Formula, Symmetry, System, Method, Density of electronic states g(E) within roughly 0.2 eV on either side of the Fermi level [states/eV per atom]
NiPtSi2(010), #26, 11.7-Å-thick slab, r2SCAN, 0.477